## MgHg2Zn2Se5 (I-4m2)
MACE-MPA-0 (machine-learned potential) results
remark: without LO-TO splitting
highest Γ-point phonon frequency: 282 cm⁻¹

## CsIBr6 (R-3m)
LDA (VWN) results
remark: doubtful
average electron effective mass: 0.43 m0